First-principles data

Compound  Symmetry  Case  Functional  Remark  Result
TiIrCo₄  F-43m  -  r²SCAN  doubtful  calculated VBM–CBM gap 0.00 eV
NaRaIrH₆  F-43m  (110) facet, 11.2 Å thick layer  r²SCAN+rVV10+SOC  -  E_surf 0.47 J/m²
TaWS2Se2  -  neutral S vacancy (next to 2 Ta and 1 W) in a sheet, 36-atom cell, from the pure elements  r²SCAN  -  ΔEf 3.03 eV
La₂AuIn₈  P4/mmm  Ba dopant on a La site, 1/8 substitution  GGA-PBEsol  -  substitution energy 0.85 eV
Mg₂YPd₅  I4/mmm  neutral Pd monovacancy (next to 4 Mg, 6 Pd and 2 Y), pure-element reservoirs, 32-atom supercell  r²SCAN  -  ΔEf 1.70 eV
CuZnAs  F-43m  Cd dopant on a Zn site, 1/8 substitution  MS-B86bl  doubtful: it includes the strain energy of another functional's geometry  substitution energy 0.37 eV
NbIr₂  I4₁/amd  (001) facet, 12.0 Å thick layer  N12  -  density of states within about 0.2 eV of the Fermi energy 0.752 states/eV per atom
GdNi2  Fd-3m  neutral O interstitial, 24-atom cell  r²SCAN  doubtful  total spin moment per cell 56.45 Bohr magnetons
RuCu  P-6m2  (11-20) surface, 5.2 Å film  GGA-PBEsol  -  density of states within about 0.2 eV of the Fermi energy 1.299 states/eV per atom
TiTaWAl  P4mm  (110) facet, 9.2 Å thick layer  r²SCAN  -  E_surf 2.44 J/m²
Hf3Cu4Si2  P-62m  Co substituting for Cu (12-fold site), 1 in 12  HSE  -  density of states within about 0.4 eV of the Fermi energy 0.273 states/eV per atom
LaCu₂InO₄  P-3m1  (11-20) facet, 7.2 Å thick layer  HSE  -  calculated VBM–CBM gap 1.96 eV
AgSnInSe₃  Cmcm  (010) facet, 13.4 Å thick layer  GGA-PBEsol  -  electron affinity 4.22 eV
In₃AlAs₄  R-3m  neutral As monovacancy (next to 3 Al and 3 In), supercell of 32 atoms  MVS  doubtful  density of states within about 0.4 eV of the Fermi energy 0.241 states/eV per atom
Mo3Co3Al2  R32  -  SOGGA  -  density of states within about 0.2 eV of the Fermi energy 0.883 states/eV per atom
Sc₁₂TiAl₃  P4/mmm  La dopant on a Sc site (site 1 of 5), 1/24 substitution  GGA-PBEsol  -  substitution energy 0.32 eV
ZrV₂SnSe₈  C2  two-dimensional crystal, 2-layer  r²SCAN+D3(BJ)  -  mean NN distance 2.495 Å; thickness t measured between outermost atomic centres 9.255 Å; mean interlayer d-spacing 6.074 Å
InSb₅Te₉  P1  neutral Sb interstitial, supercell of 30 atoms  HSE06+D3(BJ)  -  calculated energy gap between occupied and unoccupied states 0.000 eV
bcc Ta  -  substitutional Cu, 1/32 substitution  r²SCAN  -  length of lattice vector a 3.295 Å; average distance from the impurity site to the 8 nearest atoms 2.813 Å; ΔV_atom/V_atom -0.989 %
CsAgS₃  C2/c  -  HSE  -  conduction-band effective mass 0.55 m0
Ba₂Sr₄Te₅S  P-1  -  MACE-MPA-0 (machine-learned potential)  -  average volume per atom 38.4 A^3/atom
Cd₂₅Fe₂S₂₇  I4mm  dopant pair: middle  HSE  -  total spin moment per cell 8 Bohr magnetons; maximum local spin moment 3.578 Bohr magnetons
Rb₂InBiI₆  R3  Br dopant on an I site (site 2 of 2), 1/24 substitution  r²SCAN  -  calculated largest spacing between adjacent energy levels near the Fermi level 1.357 eV; calculated energy gap between occupied and unoccupied states 1.357 eV
In4Ga3As2Sb5  P1  neutral Ga-on-As antisite (next to 1 Ga and 5 In), 28-atom cell, from the pure elements  r²SCAN  -  ΔEf 0.55 eV